At the r2SCAN level, Li3PaPu3S8 (space group R-3m, no. 166) shows a hole effective mass in the ab plane of 13 mₑ and a hole eff. mass (c direction) of 41 mₑ. At the r2SCAN level, Ta3BC2 (space group I4/mmm) shows a shear modulus μ of 220 GPa, an elastic modulus of 534 GPa, a ν of 0.22, a mass density of 14 g/cm3, a B of 314 GPa and an elastic anisotropy index Aᵁ of 0.17. According to r2SCAN, Sc2Pd (space group Fd-3m) has a PDOS(E_F) of scandium 3d orbitals per eV per atom of Sc of 0.78 and a PDOS(E_F) of palladium 4d orbitals per eV per atom of Pd of 0.10. At the r2SCAN level, Y3CuSe6 (space group P2_1/m, no. 11) shows a minimum Cu–Se interatomic distance of 2.38 Å, a Se–Se nearest-neighbor distance of 2.50 Å and a minimum Y–Se interatomic distance of 2.78 Å.